Compound	Space group	Functional	net spin moment [μ_B/atom]
triclinic Mg₅Sb₄O₁₅	P1	r²SCAN	0.00
monoclinic MnPd₄In	P2₁/m	r²SCAN	0.00